Computed values

Q: What does hybrid DFT (HSE06) give for the point defect N_C in beta-SiC (q = +1)?
A: The onsite force constant Φ_ii of the nitrogen atom along any direction is 19.4 eV/Å².

Q: What does hybrid DFT (HSE06) give for the point defect N_Ge in zinc-blende GeSi (ordered structure, neutral defect with 1 unpaired electron, N relaxed off-site) (remark: from a small supercell, whose images affect the defect strongly)?
A: The on-site spring constant k_min of nitrogen in the most compliant direction is 5.3 eV/Å², the on-site force constant of N along the intermediate principal axis is 18.5 eV/Å² and the on-site spring constant k_max of nitrogen in the direction of greatest stiffness is 18.5 eV/Å².

Q: What does DFT (r2SCAN) give for the point defect N_O in alpha-Al₂O₃ (R3̄c, no. 167) (q = -1)?
A: The on-site spring constant k_min of nitrogen in the most compliant direction is 16.7 eV/Å², the on-site force constant of N along the intermediate principal axis is 31.2 eV/Å² and the on-site spring constant k_max of nitrogen in the direction of greatest stiffness is 39.2 eV/Å².

Task: estimate the hybrid DFT (HSE06) result for the point defect Nᵢ in diamond (C) (uncharged, spin magnetic moment 1 μ_B) (remark: from a small supercell, whose images affect the defect strongly).
Answer: on-site spring constant k_min of nitrogen in the most compliant direction 11.2 eV/Å², on-site force constant of N along the intermediate principal axis 74.3 eV/Å² and on-site spring constant k_max of nitrogen in the direction of greatest stiffness 111 eV/Å²

Q: What does DFT (r2SCAN) give for the point defect N_O in rutile SnO₂ (P4₂/mnm, no. 136) (uncharged, spin magnetic moment 1 μ_B)?
A: The on-site spring constant k_min of nitrogen in the most compliant direction is 5.7 eV/Å², the on-site force constant of N along the intermediate principal axis is 16.2 eV/Å² and the on-site spring constant k_max of nitrogen in the direction of greatest stiffness is 26.2 eV/Å².

Task: estimate the DFT-PBEsol result for N on Si's site in diamond cubic Si (Fd-3m) (charge -1, N relaxed off the site) (remark: from a small supercell, whose images affect the defect strongly; sensitive to a small gap between the defect's levels).
Answer: on-site spring constant k_min of nitrogen in the most compliant direction 2.5 eV/Å², on-site force constant of N along the intermediate principal axis 19.3 eV/Å² and on-site spring constant k_max of nitrogen in the direction of greatest stiffness 19.3 eV/Å²